Relaxed structures from a DFT study of these cases:
- a 2-atom Re cluster on bare MgO(100)
- a single Re adatom on bare MgO(100)
- a 3-atom Re cluster on bare MgO(100)
- a 4-atom Re cluster on bare MgO(100)
- a 5-atom Re cluster on bare MgO(100)
- a 6-atom Re cluster on bare MgO(100)

They can include metastable forms and reference structures, such as a clean host or a free molecule. Learned potentials proposed many of the starting structures, and made any amorphous part.

A slab (Mg48O48Re, net moment 3 μB), relaxed in r2SCAN+rVV10 with the first 32 atoms held:
97
Lattice="11.8655 0 0 0 11.8655 0 0 0 22.7" pbc="T T F"
O 1.465 1.476 2
O 4.431 1.476 2
O 7.398 1.476 2
O 10.364 1.476 2
Mg 2.948 2.96 2.04
Mg 5.915 2.96 2.04
Mg 8.881 2.96 2.04
Mg 11.847 2.96 2.04
O 1.465 4.443 2
O 4.431 4.443 2
O 7.398 4.443 2
O 10.364 4.443 2
Mg 2.948 5.926 2.04
Mg 5.915 5.926 2.04
Mg 8.881 5.926 2.04
Mg 11.847 5.926 2.04
O 1.465 7.409 2
O 4.431 7.409 2
O 7.398 7.409 2
O 10.364 7.409 2
Mg 2.948 8.892 2.04
Mg 5.915 8.892 2.04
Mg 8.881 8.892 2.04
Mg 11.847 8.892 2.04
O 1.465 10.376 2
O 4.431 10.376 2
O 7.398 10.376 2
O 10.364 10.376 2
Mg 2.948 11.859 2.04
Mg 5.915 11.859 2.04
Mg 8.881 11.859 2.04
Mg 11.847 11.859 2.04
O 2.939 0.002 4.146
O 11.856 0.002 4.146
Mg 1.465 1.476 4.095
Mg 4.428 1.476 4.132
Mg 7.398 1.476 4.114
Mg 10.367 1.476 4.132
O 2.939 2.951 4.146
O 5.915 2.963 4.116
O 8.88 2.963 4.116
O 11.856 2.951 4.146
Mg 1.465 4.44 4.132
Mg 4.436 4.447 4.116
Mg 7.398 4.445 4.118
Mg 10.36 4.447 4.117
O 2.951 5.926 4.116
O 5.917 5.928 4.116
O 8.879 5.928 4.116
O 11.844 5.926 4.116
Mg 1.465 7.409 4.114
Mg 4.433 7.409 4.117
Mg 7.398 7.409 4.116
Mg 10.362 7.409 4.118
O 2.951 8.892 4.116
O 5.917 8.89 4.115
O 8.879 8.89 4.116
O 11.844 8.892 4.116
Mg 1.465 10.378 4.132
Mg 4.436 10.371 4.116
Mg 7.398 10.373 4.118
Mg 10.36 10.371 4.116
O 5.915 11.856 4.116
O 8.88 11.856 4.116
O 4.446 1.476 6.218
O 7.398 1.476 6.232
O 10.349 1.476 6.218
Mg 5.929 2.959 6.198
Mg 8.866 2.959 6.199
O 7.398 4.443 6.235
O 1.465 4.458 6.218
O 4.454 4.466 6.232
O 10.341 4.466 6.232
Mg 2.947 5.941 6.198
Mg 5.919 5.93 6.2
Mg 8.877 5.93 6.2
Mg 11.848 5.941 6.199
O 1.465 7.409 6.232
O 4.432 7.409 6.235
O 7.398 7.409 6.237
O 10.364 7.409 6.235
Mg 2.947 8.878 6.198
Mg 5.919 8.888 6.2
Mg 8.877 8.888 6.2
Mg 11.848 8.878 6.198
O 1.465 10.361 6.218
O 4.454 10.353 6.232
O 7.398 10.375 6.235
O 10.341 10.353 6.232
Mg 5.929 11.86 6.198
Mg 8.866 11.86 6.199
O 1.464 1.477 6.299
Mg 3.027 3.039 6.261
Mg 11.768 3.039 6.261
Mg 3.027 11.779 6.261
Mg 11.768 11.78 6.261
Re 1.465 1.476 8.192

A slab (Mg48O48Re, net moment 3 μB), relaxed in PBEsol with the first 32 atoms held:
97
Lattice="11.8655 0 0 0 11.8655 0 0 0 22.7" pbc="T T F"
O 1.465 1.476 2
O 4.431 1.476 2
O 7.398 1.476 2
O 10.364 1.476 2
Mg 2.948 2.96 2.04
Mg 5.915 2.96 2.04
Mg 8.881 2.96 2.04
Mg 11.847 2.96 2.04
O 1.465 4.443 2
O 4.431 4.443 2
O 7.398 4.443 2
O 10.364 4.443 2
Mg 2.948 5.926 2.04
Mg 5.915 5.926 2.04
Mg 8.881 5.926 2.04
Mg 11.847 5.926 2.04
O 1.465 7.409 2
O 4.431 7.409 2
O 7.398 7.409 2
O 10.364 7.409 2
Mg 2.948 8.892 2.04
Mg 5.915 8.892 2.04
Mg 8.881 8.892 2.04
Mg 11.847 8.892 2.04
O 1.465 10.376 2
O 4.431 10.376 2
O 7.398 10.376 2
O 10.364 10.376 2
Mg 2.948 11.859 2.04
Mg 5.915 11.859 2.04
Mg 8.881 11.859 2.04
Mg 11.847 11.859 2.04
Mg 1.465 1.476 4.099
Mg 4.428 1.476 4.149
Mg 7.398 1.476 4.128
Mg 10.367 1.476 4.149
O 5.915 2.963 4.129
O 8.881 2.963 4.129
Mg 1.465 4.44 4.149
Mg 4.436 4.447 4.131
Mg 7.398 4.445 4.131
Mg 10.36 4.447 4.132
O 2.951 5.926 4.129
O 5.917 5.928 4.128
O 8.879 5.928 4.129
O 11.844 5.926 4.129
Mg 1.465 7.409 4.128
Mg 4.434 7.409 4.131
Mg 7.398 7.409 4.129
Mg 10.362 7.409 4.131
O 2.951 8.892 4.129
O 5.917 8.89 4.128
O 8.879 8.89 4.128
O 11.844 8.892 4.129
Mg 1.465 10.379 4.149
Mg 4.436 10.371 4.131
Mg 7.398 10.373 4.131
Mg 10.36 10.371 4.132
O 5.915 11.856 4.129
O 8.881 11.856 4.129
O 2.939 0.002 4.162
O 11.856 0.002 4.162
O 2.939 2.951 4.161
O 11.856 2.951 4.161
O 4.45 1.476 6.25
O 10.345 1.476 6.25
Mg 5.93 2.96 6.224
Mg 8.865 2.96 6.224
O 1.465 4.462 6.25
Mg 2.948 5.942 6.224
Mg 5.92 5.931 6.224
Mg 8.876 5.931 6.224
Mg 11.847 5.942 6.224
Mg 2.948 8.877 6.224
Mg 5.92 8.887 6.224
Mg 8.876 8.887 6.224
Mg 11.847 8.877 6.224
O 1.465 10.357 6.25
Mg 5.93 11.859 6.224
Mg 8.865 11.859 6.224
O 1.465 1.476 6.312
O 7.398 1.476 6.262
Mg 3.032 3.044 6.297
Mg 11.763 3.044 6.297
O 7.398 4.444 6.265
O 4.457 4.469 6.263
O 10.338 4.469 6.263
O 1.465 7.409 6.262
O 4.432 7.409 6.265
O 7.398 7.409 6.267
O 10.363 7.409 6.265
O 4.457 10.35 6.263
O 10.338 10.35 6.263
O 7.398 10.374 6.265
Mg 3.032 11.775 6.297
Mg 11.763 11.775 6.297
Re 1.465 1.476 8.187

A slab (Mg48O48Re, net moment 3 μB), relaxed in rev-vdW-DF2 with the first 32 atoms held:
97
Lattice="11.8655 0 0 0 11.8655 0 0 0 22.7" pbc="T T F"
O 1.465 1.476 2
O 4.431 1.476 2
O 7.398 1.476 2
O 10.364 1.476 2
Mg 2.948 2.96 2.04
Mg 5.915 2.96 2.04
Mg 8.881 2.96 2.04
Mg 11.847 2.96 2.04
O 1.465 4.443 2
O 4.431 4.443 2
O 7.398 4.443 2
O 10.364 4.443 2
Mg 2.948 5.926 2.04
Mg 5.915 5.926 2.04
Mg 8.881 5.926 2.04
Mg 11.847 5.926 2.04
O 1.465 7.409 2
O 4.431 7.409 2
O 7.398 7.409 2
O 10.364 7.409 2
Mg 2.948 8.892 2.04
Mg 5.915 8.892 2.04
Mg 8.881 8.892 2.04
Mg 11.847 8.892 2.04
O 1.465 10.376 2
O 4.431 10.376 2
O 7.398 10.376 2
O 10.364 10.376 2
Mg 2.948 11.859 2.04
Mg 5.915 11.859 2.04
Mg 8.881 11.859 2.04
Mg 11.847 11.859 2.04
Mg 1.465 1.476 4.114
Mg 7.398 1.476 4.143
O 5.915 2.963 4.146
O 8.881 2.962 4.146
Mg 4.435 4.447 4.147
Mg 7.398 4.445 4.147
Mg 10.36 4.447 4.148
O 2.951 5.926 4.146
O 5.917 5.928 4.145
O 8.879 5.928 4.145
O 11.844 5.926 4.146
Mg 1.465 7.409 4.143
Mg 4.434 7.409 4.147
Mg 7.398 7.409 4.144
Mg 10.362 7.409 4.147
O 2.951 8.892 4.146
O 5.917 8.89 4.145
O 8.879 8.89 4.145
O 11.844 8.892 4.146
Mg 4.435 10.372 4.147
Mg 7.398 10.373 4.147
Mg 10.36 10.372 4.148
O 5.915 11.856 4.146
O 8.881 11.856 4.146
O 2.939 0.003 4.178
O 11.857 0.003 4.178
Mg 4.428 1.476 4.166
Mg 10.367 1.476 4.166
O 2.939 2.95 4.178
O 11.857 2.95 4.178
Mg 1.465 4.44 4.166
Mg 1.465 10.379 4.166
O 4.446 1.476 6.277
O 7.398 1.476 6.292
O 10.349 1.476 6.277
Mg 3.029 3.04 6.332
Mg 5.929 2.96 6.26
Mg 8.866 2.96 6.26
Mg 11.767 3.04 6.332
O 7.398 4.444 6.294
O 1.465 4.458 6.277
O 4.455 4.467 6.292
O 10.34 4.467 6.292
Mg 2.948 5.941 6.26
Mg 5.92 5.931 6.261
Mg 8.876 5.931 6.261
Mg 11.847 5.941 6.26
O 1.465 7.409 6.292
O 4.432 7.409 6.294
O 7.398 7.409 6.296
O 10.363 7.409 6.294
Mg 2.948 8.877 6.26
Mg 5.92 8.887 6.261
Mg 8.876 8.887 6.261
Mg 11.847 8.877 6.26
O 1.465 10.36 6.277
O 4.456 10.351 6.292
O 7.398 10.375 6.294
O 10.34 10.351 6.292
Mg 3.029 11.778 6.332
Mg 11.767 11.778 6.332
Mg 5.929 11.859 6.26
Mg 8.866 11.859 6.26
O 1.465 1.476 6.374
Re 1.465 1.476 8.27

A slab (Mg48O48Re2), relaxed in r2SCAN+rVV10 with the first 32 atoms held:
98
Lattice="11.8655 0 0 0 11.8655 0 0 0 22.7" pbc="T T F"
O 1.465 1.476 2
O 4.431 1.476 2
O 7.398 1.476 2
O 10.364 1.476 2
Mg 2.948 2.96 2.04
Mg 5.915 2.96 2.04
Mg 8.881 2.96 2.04
Mg 11.847 2.96 2.04
O 1.465 4.443 2
O 4.431 4.443 2
O 7.398 4.443 2
O 10.364 4.443 2
Mg 2.948 5.926 2.04
Mg 5.915 5.926 2.04
Mg 8.881 5.926 2.04
Mg 11.847 5.926 2.04
O 1.465 7.409 2
O 4.431 7.409 2
O 7.398 7.409 2
O 10.364 7.409 2
Mg 2.948 8.892 2.04
Mg 5.915 8.892 2.04
Mg 8.881 8.892 2.04
Mg 11.847 8.892 2.04
O 1.465 10.376 2
O 4.431 10.376 2
O 7.398 10.376 2
O 10.364 10.376 2
Mg 2.948 11.859 2.04
Mg 5.915 11.859 2.04
Mg 8.881 11.859 2.04
Mg 11.847 11.859 2.04
Mg 1.464 1.477 4.123
Mg 4.441 1.482 4.118
Mg 7.398 1.48 4.112
Mg 10.355 1.483 4.12
O 2.942 2.953 4.132
O 5.917 2.966 4.11
O 8.879 2.965 4.111
O 11.853 2.953 4.134
Mg 1.464 4.443 4.128
Mg 4.437 4.448 4.117
Mg 7.398 4.445 4.116
Mg 10.359 4.447 4.119
O 2.949 5.926 4.119
O 5.916 5.926 4.115
O 8.88 5.926 4.115
O 11.846 5.926 4.119
Mg 1.466 7.409 4.128
Mg 4.436 7.405 4.119
Mg 7.398 7.407 4.116
Mg 10.358 7.404 4.117
O 2.942 8.899 4.135
O 5.917 8.886 4.111
O 8.878 8.886 4.11
O 11.854 8.899 4.133
Mg 1.466 10.375 4.123
Mg 4.44 10.369 4.119
Mg 7.398 10.372 4.112
Mg 10.355 10.37 4.118
O 5.917 11.858 4.108
O 8.879 11.859 4.108
O 2.933 11.859 4.162
O 11.862 11.859 4.162
O 4.468 1.493 6.197
O 7.398 1.477 6.224
O 10.328 1.492 6.203
Mg 3.001 3.01 6.221
Mg 5.929 2.963 6.2
Mg 8.867 2.962 6.202
Mg 11.795 3.01 6.234
O 1.466 4.448 6.235
O 7.398 4.444 6.232
O 4.443 4.454 6.23
O 10.352 4.454 6.232
Mg 2.948 5.926 6.209
Mg 5.92 5.926 6.204
Mg 8.875 5.926 6.205
Mg 11.848 5.926 6.209
O 1.464 7.404 6.235
O 4.443 7.398 6.232
O 7.398 7.408 6.232
O 10.352 7.398 6.23
Mg 3.001 8.842 6.234
Mg 11.794 8.842 6.221
Mg 5.929 8.889 6.202
Mg 8.866 8.889 6.2
O 4.468 10.36 6.203
O 7.398 10.375 6.224
O 10.327 10.359 6.197
Mg 5.945 11.859 6.196
Mg 8.851 11.858 6.196
O 1.46 1.54 6.327
O 1.47 10.312 6.328
Mg 3.102 11.856 6.258
Mg 11.693 11.862 6.258
Re 1.519 1.06 8.397
Re 1.411 10.788 8.397

A slab (Mg48O48Re2), relaxed in PBEsol with the first 32 atoms held:
98
Lattice="11.8655 0 0 0 11.8655 0 0 0 22.7" pbc="T T F"
O 1.465 1.476 2
O 4.431 1.476 2
O 7.398 1.476 2
O 10.364 1.476 2
Mg 2.948 2.96 2.04
Mg 5.915 2.96 2.04
Mg 8.881 2.96 2.04
Mg 11.847 2.96 2.04
O 1.465 4.443 2
O 4.431 4.443 2
O 7.398 4.443 2
O 10.364 4.443 2
Mg 2.948 5.926 2.04
Mg 5.915 5.926 2.04
Mg 8.881 5.926 2.04
Mg 11.847 5.926 2.04
O 1.465 7.409 2
O 4.431 7.409 2
O 7.398 7.409 2
O 10.364 7.409 2
Mg 2.948 8.892 2.04
Mg 5.915 8.892 2.04
Mg 8.881 8.892 2.04
Mg 11.847 8.892 2.04
O 1.465 10.376 2
O 4.431 10.376 2
O 7.398 10.376 2
O 10.364 10.376 2
Mg 2.948 11.859 2.04
Mg 5.915 11.859 2.04
Mg 8.881 11.859 2.04
Mg 11.847 11.859 2.04
Mg 1.463 1.476 4.135
Mg 4.439 1.482 4.133
Mg 7.397 1.48 4.125
Mg 10.355 1.484 4.134
O 2.94 2.951 4.149
O 5.917 2.966 4.122
O 8.878 2.966 4.123
O 11.852 2.952 4.148
Mg 1.464 4.443 4.143
Mg 4.436 4.447 4.131
Mg 7.398 4.446 4.128
Mg 10.359 4.447 4.132
O 2.95 5.926 4.131
O 5.916 5.926 4.128
O 8.88 5.926 4.128
O 11.845 5.926 4.131
Mg 1.466 7.41 4.143
Mg 4.436 7.405 4.132
Mg 7.398 7.406 4.128
Mg 10.36 7.405 4.132
O 2.943 8.899 4.148
O 5.917 8.886 4.123
O 8.879 8.886 4.122
O 11.855 8.901 4.149
Mg 1.467 10.375 4.135
Mg 4.441 10.368 4.134
Mg 7.398 10.372 4.125
Mg 10.356 10.37 4.133
O 5.917 11.858 4.12
O 8.879 11.86 4.12
O 2.932 11.859 4.179
O 11.863 11.859 4.179
O 4.471 1.493 6.224
O 10.322 1.496 6.233
Mg 5.929 2.963 6.223
Mg 8.864 2.964 6.224
Mg 2.948 5.926 6.233
Mg 5.92 5.926 6.228
Mg 8.875 5.926 6.228
Mg 11.848 5.926 6.233
Mg 5.931 8.888 6.224
Mg 8.866 8.889 6.223
O 4.474 10.356 6.232
O 10.324 10.359 6.224
Mg 5.947 11.859 6.219
Mg 8.848 11.859 6.219
Mg 11.685 0.001 6.293
O 7.397 1.478 6.252
Mg 3.001 3.011 6.257
Mg 11.793 3.012 6.262
O 1.465 4.449 6.262
O 7.397 4.444 6.26
O 4.444 4.455 6.26
O 10.351 4.456 6.262
O 1.465 7.403 6.263
O 4.445 7.396 6.262
O 7.398 7.408 6.26
O 10.352 7.397 6.26
Mg 3.002 8.84 6.262
Mg 11.795 8.841 6.257
O 7.398 10.374 6.252
Mg 3.11 11.851 6.293
O 1.447 1.545 6.368
O 1.483 10.306 6.366
Re 1.534 1.034 8.412
Re 1.398 10.811 8.411

A slab (Mg48O48Re2), relaxed in rev-vdW-DF2 with the first 32 atoms held:
98
Lattice="11.8655 0 0 0 11.8655 0 0 0 22.7" pbc="T T F"
O 1.465 1.476 2
O 4.431 1.476 2
O 7.398 1.476 2
O 10.364 1.476 2
Mg 2.948 2.96 2.04
Mg 5.915 2.96 2.04
Mg 8.881 2.96 2.04
Mg 11.847 2.96 2.04
O 1.465 4.443 2
O 4.431 4.443 2
O 7.398 4.443 2
O 10.364 4.443 2
Mg 2.948 5.926 2.04
Mg 5.915 5.926 2.04
Mg 8.881 5.926 2.04
Mg 11.847 5.926 2.04
O 1.465 7.409 2
O 4.431 7.409 2
O 7.398 7.409 2
O 10.364 7.409 2
Mg 2.948 8.892 2.04
Mg 5.915 8.892 2.04
Mg 8.881 8.892 2.04
Mg 11.847 8.892 2.04
O 1.465 10.376 2
O 4.431 10.376 2
O 7.398 10.376 2
O 10.364 10.376 2
Mg 2.948 11.859 2.04
Mg 5.915 11.859 2.04
Mg 8.881 11.859 2.04
Mg 11.847 11.859 2.04
Mg 1.464 1.477 4.147
Mg 7.398 1.48 4.142
O 5.917 2.965 4.14
O 8.879 2.965 4.141
Mg 4.436 4.447 4.148
Mg 7.398 4.445 4.145
Mg 10.36 4.447 4.149
O 2.949 5.926 4.149
O 5.916 5.926 4.145
O 8.88 5.926 4.145
O 11.846 5.926 4.149
Mg 4.436 7.405 4.148
Mg 7.398 7.407 4.145
Mg 10.36 7.406 4.148
O 5.917 8.887 4.141
O 8.879 8.887 4.14
Mg 1.466 10.375 4.147
Mg 7.398 10.372 4.142
O 5.916 11.858 4.138
O 8.879 11.859 4.138
Mg 4.439 1.481 4.15
Mg 10.356 1.482 4.152
O 2.94 2.951 4.165
O 11.854 2.952 4.165
Mg 1.464 4.443 4.158
Mg 1.466 7.409 4.158
O 2.942 8.9 4.165
O 11.855 8.901 4.165
Mg 4.439 10.37 4.151
Mg 10.356 10.371 4.151
O 2.932 11.859 4.193
O 11.864 11.859 4.193
O 4.464 1.492 6.255
O 7.397 1.478 6.283
O 10.331 1.493 6.262
Mg 2.997 3.006 6.289
Mg 5.928 2.963 6.261
Mg 8.867 2.963 6.262
Mg 11.798 3.008 6.294
O 1.465 4.446 6.292
O 7.397 4.444 6.29
O 4.443 4.453 6.29
O 10.352 4.454 6.291
Mg 2.948 5.926 6.27
Mg 5.92 5.926 6.266
Mg 8.875 5.926 6.266
Mg 11.848 5.926 6.27
O 1.465 7.406 6.292
O 4.443 7.398 6.291
O 7.398 7.408 6.29
O 10.353 7.399 6.29
Mg 2.998 8.844 6.294
Mg 11.798 8.846 6.289
Mg 5.929 8.889 6.262
Mg 8.868 8.889 6.261
O 4.465 10.359 6.261
O 7.398 10.374 6.283
O 10.331 10.36 6.255
Mg 3.089 11.855 6.321
Mg 5.942 11.859 6.257
Mg 8.854 11.859 6.257
Mg 11.707 11.863 6.321
O 1.456 1.529 6.406
O 1.474 10.323 6.405
Re 1.518 1.04 8.508
Re 1.412 10.807 8.509

A slab (Mg48O48Re3, net moment 3 μB), relaxed in r2SCAN+rVV10 with the first 32 atoms held:
99
Lattice="11.8655 0 0 0 11.8655 0 0 0 22.7" pbc="T T F"
O 1.465 1.476 2
O 4.431 1.476 2
O 7.398 1.476 2
O 10.364 1.476 2
Mg 2.948 2.96 2.04
Mg 5.915 2.96 2.04
Mg 8.881 2.96 2.04
Mg 11.847 2.96 2.04
O 1.465 4.443 2
O 4.431 4.443 2
O 7.398 4.443 2
O 10.364 4.443 2
Mg 2.948 5.926 2.04
Mg 5.915 5.926 2.04
Mg 8.881 5.926 2.04
Mg 11.847 5.926 2.04
O 1.465 7.409 2
O 4.431 7.409 2
O 7.398 7.409 2
O 10.364 7.409 2
Mg 2.948 8.892 2.04
Mg 5.915 8.892 2.04
Mg 8.881 8.892 2.04
Mg 11.847 8.892 2.04
O 1.465 10.376 2
O 4.431 10.376 2
O 7.398 10.376 2
O 10.364 10.376 2
Mg 2.948 11.859 2.04
Mg 5.915 11.859 2.04
Mg 8.881 11.859 2.04
Mg 11.847 11.859 2.04
O 2.949 -0.001 4.106
O 5.908 0.003 4.102
Mg 1.478 1.487 4.104
Mg 4.435 1.48 4.11
Mg 7.394 1.48 4.118
Mg 10.357 1.48 4.125
O 2.954 2.96 4.107
O 5.913 2.959 4.11
O 8.878 2.96 4.112
O 11.853 2.96 4.109
Mg 1.478 4.432 4.105
Mg 4.435 4.439 4.11
Mg 7.394 4.439 4.119
Mg 10.357 4.44 4.124
O 2.949 5.92 4.106
O 5.908 5.916 4.102
O 8.89 5.934 4.14
O 11.842 5.933 4.126
Mg 1.475 7.402 4.119
Mg 4.432 7.404 4.107
Mg 7.389 7.398 4.12
Mg 10.358 7.405 4.129
O 2.945 8.892 4.108
O 5.908 8.892 4.098
Mg 1.475 10.383 4.119
Mg 4.432 10.381 4.106
Mg 7.389 10.386 4.12
Mg 10.358 10.381 4.128
O 8.891 11.851 4.14
O 11.843 11.852 4.126
O 8.909 8.892 4.193
O 11.823 8.893 4.188
Mg 2.97 0 6.193
Mg 5.897 -0.001 6.193
Mg 0.055 0.087 6.182
O 1.487 1.497 6.215
O 4.431 1.478 6.223
O 7.381 1.494 6.224
O 10.372 1.496 6.22
Mg 2.96 2.959 6.194
Mg 5.912 2.959 6.2
Mg 8.885 2.96 6.206
Mg 11.845 2.959 6.199
O 1.486 4.422 6.215
O 4.431 4.441 6.223
O 7.382 4.424 6.224
O 10.372 4.424 6.22
Mg 0.054 5.832 6.182
Mg 2.969 5.919 6.194
Mg 5.897 5.92 6.193
O 1.504 7.378 6.201
O 4.425 7.408 6.217
O 7.336 7.38 6.165
Mg 2.986 8.892 6.193
Mg 5.872 8.893 6.184
O 1.505 10.406 6.201
O 4.426 10.377 6.217
O 7.336 10.404 6.165
Mg 8.811 0.059 6.274
Mg 8.811 5.86 6.273
Mg 0.178 8.893 6.292
Mg 8.652 8.891 6.317
O 10.389 7.252 6.373
O 10.391 10.534 6.373
Re 10.424 7.719 8.319
Re 10.426 10.066 8.319
Re 8.695 8.893 9.184

A slab (Mg48O48Re3, net moment 3 μB), relaxed in r2SCAN+rVV10 with the first 32 atoms held:
99
Lattice="11.8655 0 0 0 11.8655 0 0 0 22.7" pbc="T T F"
O 1.465 1.476 2
O 4.431 1.476 2
O 7.398 1.476 2
O 10.364 1.476 2
Mg 2.948 2.96 2.04
Mg 5.915 2.96 2.04
Mg 8.881 2.96 2.04
Mg 11.847 2.96 2.04
O 1.465 4.443 2
O 4.431 4.443 2
O 7.398 4.443 2
O 10.364 4.443 2
Mg 2.948 5.926 2.04
Mg 5.915 5.926 2.04
Mg 8.881 5.926 2.04
Mg 11.847 5.926 2.04
O 1.465 7.409 2
O 4.431 7.409 2
O 7.398 7.409 2
O 10.364 7.409 2
Mg 2.948 8.892 2.04
Mg 5.915 8.892 2.04
Mg 8.881 8.892 2.04
Mg 11.847 8.892 2.04
O 1.465 10.376 2
O 4.431 10.376 2
O 7.398 10.376 2
O 10.364 10.376 2
Mg 2.948 11.859 2.04
Mg 5.915 11.859 2.04
Mg 8.881 11.859 2.04
Mg 11.847 11.859 2.04
Mg 1.459 1.481 4.123
Mg 4.441 1.483 4.121
Mg 7.399 1.481 4.109
Mg 10.355 1.488 4.121
O 2.942 2.951 4.13
O 5.915 2.966 4.108
O 8.874 2.97 4.105
O 11.858 2.951 4.142
Mg 1.457 4.446 4.129
Mg 7.402 4.447 4.112
Mg 10.36 4.447 4.122
Mg 4.443 4.454 4.108
O 2.953 5.925 4.113
O 5.92 5.926 4.109
O 8.88 5.926 4.113
O 11.845 5.926 4.117
Mg 1.456 7.408 4.128
Mg 4.444 7.398 4.106
Mg 7.402 7.406 4.112
Mg 10.361 7.407 4.122
O 2.945 8.898 4.126
O 5.916 8.886 4.108
O 8.874 8.883 4.104
O 11.856 8.9 4.139
Mg 1.458 10.369 4.131
Mg 4.441 10.369 4.12
Mg 7.399 10.371 4.109
Mg 10.355 10.363 4.121
O 5.911 11.859 4.11
O 8.874 11.859 4.101
O 0.01 11.86 4.195
O 2.924 11.86 4.187
O 4.469 1.507 6.206
O 7.392 1.478 6.221
O 10.304 1.507 6.169
Mg 5.936 2.966 6.198
Mg 8.863 2.966 6.197
Mg 3.021 3.052 6.189
O 7.397 4.444 6.228
O 1.472 4.46 6.228
O 4.453 4.463 6.221
O 10.348 4.461 6.231
Mg 2.948 5.926 6.205
Mg 5.927 5.926 6.199
Mg 8.878 5.927 6.206
Mg 11.85 5.927 6.213
O 1.474 7.392 6.228
O 4.454 7.388 6.219
O 7.398 7.408 6.228
O 10.347 7.392 6.231
Mg 3.025 8.798 6.183
Mg 5.936 8.886 6.198
Mg 8.863 8.886 6.197
O 4.47 10.345 6.204
O 10.302 10.348 6.167
O 7.392 10.375 6.222
Mg 5.951 11.859 6.198
Mg 8.84 11.859 6.189
Mg 11.775 3.024 6.283
Mg 11.774 8.831 6.296
Mg 3.136 11.859 6.293
Mg 11.622 11.86 6.312
O 1.491 1.627 6.395
O 1.498 10.226 6.363
Re 1.513 1.141 8.338
Re 1.521 10.661 8.317
Re 11.644 11.812 9.178

A slab (Mg48O48Re3, net moment 3 μB), relaxed in r2SCAN+rVV10 with the first 32 atoms held:
99
Lattice="11.8655 0 0 0 11.8655 0 0 0 22.7" pbc="T T F"
O 1.465 1.476 2
O 4.431 1.476 2
O 7.398 1.476 2
O 10.364 1.476 2
Mg 2.948 2.96 2.04
Mg 5.915 2.96 2.04
Mg 8.881 2.96 2.04
Mg 11.847 2.96 2.04
O 1.465 4.443 2
O 4.431 4.443 2
O 7.398 4.443 2
O 10.364 4.443 2
Mg 2.948 5.926 2.04
Mg 5.915 5.926 2.04
Mg 8.881 5.926 2.04
Mg 11.847 5.926 2.04
O 1.465 7.409 2
O 4.431 7.409 2
O 7.398 7.409 2
O 10.364 7.409 2
Mg 2.948 8.892 2.04
Mg 5.915 8.892 2.04
Mg 8.881 8.892 2.04
Mg 11.847 8.892 2.04
O 1.465 10.376 2
O 4.431 10.376 2
O 7.398 10.376 2
O 10.364 10.376 2
Mg 2.948 11.859 2.04
Mg 5.915 11.859 2.04
Mg 8.881 11.859 2.04
Mg 11.847 11.859 2.04
Mg 1.472 1.484 4.119
Mg 4.435 1.482 4.122
Mg 7.395 1.482 4.122
Mg 10.357 1.483 4.121
O 2.94 2.952 4.137
O 5.914 2.966 4.111
O 8.889 2.952 4.137
Mg 1.472 4.447 4.126
Mg 4.435 4.447 4.119
Mg 7.395 4.446 4.12
Mg 10.356 4.447 4.127
O 2.955 5.931 4.109
O 5.915 5.928 4.114
O 8.874 5.931 4.109
O 11.847 5.93 4.108
Mg 1.468 7.408 4.113
Mg 4.434 7.406 4.114
Mg 7.395 7.406 4.115
Mg 10.36 7.408 4.113
O 2.951 8.892 4.112
O 5.915 8.886 4.109
O 8.878 8.892 4.112
O 11.847 8.898 4.115
Mg 1.475 10.367 4.119
Mg 4.441 10.365 4.108
Mg 7.389 10.366 4.109
Mg 10.354 10.368 4.12
O 2.941 11.863 4.128
O 5.914 11.853 4.109
O 8.887 11.862 4.127
O 11.849 0.013 4.17
O 11.848 2.935 4.184
O 4.449 1.473 6.21
O 7.376 1.474 6.205
Mg 5.915 2.956 6.203
O 1.49 4.486 6.19
O 4.448 4.457 6.23
O 7.382 4.456 6.231
O 10.338 4.488 6.19
Mg 2.954 5.94 6.198
Mg 5.915 5.929 6.205
Mg 8.875 5.94 6.199
Mg 11.847 5.957 6.193
O 1.465 7.415 6.226
O 4.432 7.409 6.23
O 7.397 7.409 6.23
O 10.363 7.415 6.226
Mg 2.955 8.876 6.202
Mg 5.915 8.883 6.199
Mg 8.874 8.877 6.203
Mg 11.847 8.863 6.204
O 1.486 10.353 6.216
O 4.452 10.355 6.217
O 7.378 10.356 6.218
O 10.342 10.353 6.218
Mg 11.846 11.705 6.243
Mg 3.047 11.797 6.201
Mg 8.783 11.802 6.205
Mg 5.915 11.861 6.201
O 1.572 1.45 6.335
O 10.27 1.448 6.324
Mg 3.016 3.018 6.267
Mg 8.815 3.013 6.273
Mg 11.843 3.136 6.321
Re 1.294 1.347 8.328
Re 10.527 1.318 8.335
Re 11.848 2.903 9.179
